Computed values

When Be2GeO7Sm2 in P-42_1m is calculated with r2SCAN meta-GGA, the powder d is 0.28 pm/V, the largest d with pump and harmonic polarised alike is 0.38 pm/V and the Miller ratio is 0.015 pm/V. We ran r2SCAN meta-GGA on K2O6Si2Zn in C222_1 and found that its powder d is 0.05 pm/V, its largest d with pump and harmonic polarised alike is 0.06 pm/V and its Miller ratio is 0.012 pm/V. When NaGaO2 in Pna21 is calculated with r2SCAN meta-GGA, the powder d is 0.19 pm/V, the largest d with pump and harmonic polarised alike is 0.27 pm/V and the Miller ratio is 0.027 pm/V.